DFT results

The reaction Ru(cymene)(chd) → C16H21Ru* + H* (by C-H scission; Ru(cymene)(chd) = (1,3-cyclohexadiene)(p-cymene)ruthenium) at a full inhibitor layer of bis(dimethylamino)dimethylsilane (bound by SiMe2(NMe2)2 → SiC6H17N2* + ½ H2; 1.9 per nm²) on bare Ru(0001) (1.57 nm² cell) was studied in rev-vdW-DF2//r2SCAN+rVV10 (remark: not checked against measurements; the inhibitors move aside, over an unknown barrier), where its reaction energy from the separated reactants to the adsorbed products equals 0.98 eV.